Task: estimate the HSE06 result for AlCuCo$_{2}$ in I4/mmm (remark: doubtful: the cell isn't fully relaxed).
Answer: elastic stiffness constant C$_{44}$ 91.59 GPa and maximum local spin moment 2.094 μ_B

Q: What does PET-MAD-S 1.6 (machine-learned potential) give for ordered CdS$_{0.2}$Se$_{0.2}$Te$_{0.6}$ in R3m?
A: The elastic stiffness constant C$_{44}$ is 12.14 GPa, the VRH Poisson's ratio is 0.351, the longitudinal wave speed c$_{L}$ in a polycrystal is 3.331 km s⁻¹, the isotropic aggregate V$_{S}$ is 1.596 km s⁻¹ and the θ$_{D}$ from elastic constants is 168.6 K.

Q: What does PET-MAD-S 1.6 (machine-learned potential) give for AgAuPdSr in I-4m2?
A: The elastic stiffness constant C$_{44}$ is 15.83 GPa, the VRH Poisson's ratio is 0.423, the longitudinal wave speed c$_{L}$ in a polycrystal is 2.938 km s⁻¹, the isotropic aggregate V$_{S}$ is 1.070 km s⁻¹ and the θ$_{D}$ from elastic constants is 131.9 K.

Q: What does MACE-MPA-0 (machine-learned potential) give for ordered Pd$_{2}$Ge$_{0.5}$Si$_{0.5}$ in P4/mmm?
A: The elastic stiffness constant C$_{44}$ is 41.38 GPa, the VRH Poisson's ratio is 0.371, the longitudinal wave speed c$_{L}$ in a polycrystal is 4.474 km s⁻¹, the isotropic aggregate V$_{S}$ is 2.029 km s⁻¹ and the θ$_{D}$ from elastic constants is 268.6 K.

Q: What does SevenNet-l3i5+D3(BJ) (machine-learned potential) give for TaCuO$_{3}$ in R-3c?
A: The elastic stiffness constant C$_{44}$ is 60.11 GPa, the VRH Poisson's ratio is 0.388, the longitudinal wave speed c$_{L}$ in a polycrystal is 5.769 km s⁻¹, the isotropic aggregate V$_{S}$ is 2.471 km s⁻¹ and the θ$_{D}$ from elastic constants is 372.7 K.

Q: What does PET-MAD-S 1.6 (machine-learned potential) give for BeLiSb in P4/nmm?
A: The elastic stiffness constant C$_{44}$ is 38.11 GPa, the VRH Poisson's ratio is 0.230, the longitudinal wave speed c$_{L}$ in a polycrystal is 4.624 km s⁻¹, the isotropic aggregate V$_{S}$ is 2.739 km s⁻¹ and the θ$_{D}$ from elastic constants is 352.6 K.

Task: estimate the PET-OMat-S (machine-learned potential) result for ordered Cd$_{0.75}$Zn$_{0.25}$S$_{0.75}$Te$_{0.25}$ in P3m1.
Answer: elastic stiffness constant C$_{44}$ 14.35 GPa, VRH Poisson's ratio 0.352, longitudinal wave speed c$_{L}$ in a polycrystal 3.783 km s⁻¹, isotropic aggregate V$_{S}$ 1.809 km s⁻¹ and θ$_{D}$ from elastic constants 202.1 K

Task: estimate the PET-OMAD-S (machine-learned potential) result for NaLiS in P4/nmm.
Answer: elastic stiffness constant C$_{44}$ 25.53 GPa, VRH Poisson's ratio 0.211, longitudinal wave speed c$_{L}$ in a polycrystal 5.916 km s⁻¹, isotropic aggregate V$_{S}$ 3.580 km s⁻¹ and θ$_{D}$ from elastic constants 455.9 K

Q: What does r²SCAN give for AuLiAg$_{6}$Pt$_{4}$ in I4/mmm?
A: The elastic stiffness constant C$_{44}$ is 53.59 GPa, the VRH Poisson's ratio is 0.365, the longitudinal wave speed c$_{L}$ in a polycrystal is 3.714 km s⁻¹, the isotropic aggregate V$_{S}$ is 1.712 km s⁻¹ and the θ$_{D}$ from elastic constants is 227.0 K.

Task: estimate the PBEsol result for AlGa$_{3}$In$_{2}$Sb$_{6}$ in P3m1.
Answer: elastic stiffness constant C$_{44}$ 20.17 GPa, VRH Poisson's ratio 0.277, empirically estimated Vickers hardness 3.678 GPa, longitudinal wave speed c$_{L}$ in a polycrystal 3.826 km s⁻¹, isotropic aggregate V$_{S}$ 2.124 km s⁻¹ and θ$_{D}$ from elastic constants 225.0 K

Task: estimate the SevenNet-0 (machine-learned potential) result for Zn$_{2}$Ag$_{2}$LaMg in P-3m1.
Answer: elastic stiffness constant C$_{44}$ 12.27 GPa and VRH Poisson's ratio 0.379

Q: What does SevenNet-l3i5 (machine-learned potential) give for CoMn$_{2}$ in P-3m1 (remark: doubtful)?
A: The elastic stiffness constant C$_{44}$ is 26.62 GPa, the VRH Poisson's ratio is 0.349, the longitudinal wave speed c$_{L}$ in a polycrystal is 5.691 km s⁻¹, the isotropic aggregate V$_{S}$ is 2.740 km s⁻¹ and the θ$_{D}$ from elastic constants is 411.1 K.

Task: estimate the MACE-MPA-0 (machine-learned potential) result for BiCdTlCl$_{6}$ in P312.
Answer: elastic stiffness constant C$_{44}$ 5.25 GPa, VRH Poisson's ratio 0.331, longitudinal wave speed c$_{L}$ in a polycrystal 2.317 km s⁻¹, isotropic aggregate V$_{S}$ 1.166 km s⁻¹ and θ$_{D}$ from elastic constants 119.8 K

Q: What does PET-OMat-S (machine-learned potential) give for ordered PbSi$_{0.5}$Ge$_{1.5}$ in P3m1?
A: The elastic stiffness constant C$_{44}$ is 21.49 GPa, the VRH Poisson's ratio is 0.281, the longitudinal wave speed c$_{L}$ in a polycrystal is 3.428 km s⁻¹, the isotropic aggregate V$_{S}$ is 1.892 km s⁻¹ and the θ$_{D}$ from elastic constants is 203.3 K.

Task: estimate the MACE-MPA-0 (machine-learned potential) result for corundum-type iridium(III) oxide.
Answer: elastic stiffness constant C$_{44}$ 63.89 GPa, VRH Poisson's ratio 0.431, longitudinal wave speed c$_{L}$ in a polycrystal 5.040 km s⁻¹, isotropic aggregate V$_{S}$ 1.750 km s⁻¹ and θ$_{D}$ from elastic constants 262.3 K

Q: What does MACE-MPA-0 (machine-learned potential) give for Tl$_{2}$MgCaBr$_{6}$ in R-3?
A: The elastic stiffness constant C$_{44}$ is 9.67 GPa, the largest normal-mode wavenumber at the simulation cell's Brillouin-zone center is 200.7 cm^-1, the VRH Poisson's ratio is 0.308, the longitudinal wave speed c$_{L}$ in a polycrystal is 2.632 km s⁻¹, the isotropic aggregate V$_{S}$ is 1.385 km s⁻¹ and the θ$_{D}$ from elastic constants is 143.3 K.

Q: What does PET-OMAD-S (machine-learned potential) give for MgCd5S2Te4 in P3m1?
A: The elastic stiffness constant C$_{44}$ is 12.07 GPa, the VRH Poisson's ratio is 0.356, the longitudinal wave speed c$_{L}$ in a polycrystal is 3.427 km s⁻¹, the isotropic aggregate V$_{S}$ is 1.621 km s⁻¹ and the θ$_{D}$ from elastic constants is 173.6 K.

Q: What does PET-OMAD-S+D3(BJ) (machine-learned potential) give for Ga$_{5}$InBAs$_{7}$ in R3m?
A: The elastic stiffness constant C$_{44}$ is 30.18 GPa, the VRH Poisson's ratio is 0.290, the empirically estimated Vickers hardness is 5.362 GPa, the longitudinal wave speed c$_{L}$ in a polycrystal is 4.663 km s⁻¹, the isotropic aggregate V$_{S}$ is 2.536 km s⁻¹ and the θ$_{D}$ from elastic constants is 303.1 K.

Task: estimate the MACE-MPA-0 (machine-learned potential) result for Sr2AgP in R-3m.
Answer: elastic stiffness constant C$_{44}$ 12.30 GPa, VRH Poisson's ratio 0.309, longitudinal wave speed c$_{L}$ in a polycrystal 3.470 km s⁻¹, isotropic aggregate V$_{S}$ 1.823 km s⁻¹ and θ$_{D}$ from elastic constants 189.1 K

Task: estimate the LDA result for InY$_{2}$Mg in Fm-3m.
Answer: elastic stiffness constant C$_{44}$ 59.07 GPa and VRH Poisson's ratio 0.281

Task: estimate the PET-OMAD-S (machine-learned potential) result for GaCd$_{2}$AgTe$_{4}$ in I-42m.
Answer: elastic stiffness constant C$_{44}$ 21.95 GPa, VRH Poisson's ratio 0.335, longitudinal wave speed c$_{L}$ in a polycrystal 3.324 km s⁻¹, isotropic aggregate V$_{S}$ 1.654 km s⁻¹ and θ$_{D}$ from elastic constants 173.9 K

Task: estimate the PET-OMAD-S (machine-learned potential) result for Ga$_{3}$Al$_{3}$P$_{4}$As$_{2}$ in P3m1.
Answer: elastic stiffness constant C$_{44}$ 36.42 GPa, VRH Poisson's ratio 0.269, empirically estimated Vickers hardness 6.258 GPa, longitudinal wave speed c$_{L}$ in a polycrystal 5.953 km s⁻¹, isotropic aggregate V$_{S}$ 3.348 km s⁻¹ and θ$_{D}$ from elastic constants 401.3 K

Task: estimate the PET-OMAD-S (machine-learned potential) result for Ga$_{2}$Au$_{2}$ScY in P-3m1.
Answer: elastic stiffness constant C$_{44}$ 41.13 GPa, VRH Poisson's ratio 0.288, longitudinal wave speed c$_{L}$ in a polycrystal 4.105 km s⁻¹, isotropic aggregate V$_{S}$ 2.242 km s⁻¹ and θ$_{D}$ from elastic constants 278.8 K

Q: What does PET-OMAD-S (machine-learned potential) give for AgZn$_{2}$Nb in P4/mmm?
A: The elastic stiffness constant C$_{44}$ is 79.87 GPa, the VRH Poisson's ratio is 0.320, the longitudinal wave speed c$_{L}$ in a polycrystal is 4.732 km s⁻¹, the isotropic aggregate V$_{S}$ is 2.434 km s⁻¹ and the θ$_{D}$ from elastic constants is 326.7 K.

Q: What does PET-MAD-S 1.6 (machine-learned potential) give for InKSi in P-6m2?
A: The elastic stiffness constant C$_{44}$ is 12.43 GPa, the VRH Poisson's ratio is 0.224, the longitudinal wave speed c$_{L}$ in a polycrystal is 4.422 km s⁻¹, the isotropic aggregate V$_{S}$ is 2.636 km s⁻¹ and the θ$_{D}$ from elastic constants is 276.7 K.

Q: What does MACE-MPA-0 (machine-learned potential) give for SnLaRbBr$_{6}$ in P312?
A: The elastic stiffness constant C$_{44}$ is 4.00 GPa, the VRH Poisson's ratio is 0.300, the longitudinal wave speed c$_{L}$ in a polycrystal is 1.997 km s⁻¹, the isotropic aggregate V$_{S}$ is 1.067 km s⁻¹ and the θ$_{D}$ from elastic constants is 99.98 K.

Task: estimate the PBEsol result for chalcopyrite CuBS$_{2}$.
Answer: elastic stiffness constant C$_{44}$ 84.30 GPa, VRH Poisson's ratio 0.276, longitudinal wave speed c$_{L}$ in a polycrystal 7.218 km s⁻¹, isotropic aggregate V$_{S}$ 4.018 km s⁻¹ and θ$_{D}$ from elastic constants 555.6 K

Task: estimate the r²SCAN result for AlYLaMg in F-43m.
Answer: elastic stiffness constant C$_{44}$ 53.65 GPa, VRH Poisson's ratio 0.223, longitudinal wave speed c$_{L}$ in a polycrystal 4.680 km s⁻¹, isotropic aggregate V$_{S}$ 2.794 km s⁻¹ and θ$_{D}$ from elastic constants 306.8 K

Task: estimate the MACE-MPA-0 (machine-learned potential) result for AlNi$_{2}$Mg in P6$_{3}$/mmc.
Answer: elastic stiffness constant C$_{44}$ 51.79 GPa, VRH Poisson's ratio 0.282, longitudinal wave speed c$_{L}$ in a polycrystal 5.918 km s⁻¹, isotropic aggregate V$_{S}$ 3.259 km s⁻¹ and θ$_{D}$ from elastic constants 447.4 K

Task: estimate the PBEsol result for AlIn$_{2}$NP$_{2}$ in I-4m2.
Answer: elastic stiffness constant C$_{44}$ 51.21 GPa, VRH Poisson's ratio 0.306, empirically estimated Vickers hardness 6.055 GPa, longitudinal wave speed c$_{L}$ in a polycrystal 5.602 km s⁻¹, isotropic aggregate V$_{S}$ 2.960 km s⁻¹ and θ$_{D}$ from elastic constants 362.3 K

Task: estimate the PBEsol result for IrWGe in F-43m.
Answer: elastic stiffness constant C$_{44}$ 71.57 GPa, orientationally averaged unscreened plasma frequency 4.672 eV, mean ρ$_{0}$ × λ over crystal directions 9.668 10⁻¹⁶ Ω m², VRH Poisson's ratio 0.388, longitudinal wave speed c$_{L}$ in a polycrystal 4.597 km s⁻¹ and isotropic aggregate V$_{S}$ 1.969 km s⁻¹

Q: What does EAM (force field) give for CuAgZr$_{2}$ in P4mm?
A: The elastic stiffness constant C$_{44}$ is 57.60 GPa, the VRH Poisson's ratio is 0.359, the longitudinal wave speed c$_{L}$ in a polycrystal is 4.306 km s⁻¹, the isotropic aggregate V$_{S}$ is 2.020 km s⁻¹ and the θ$_{D}$ from elastic constants is 255.3 K.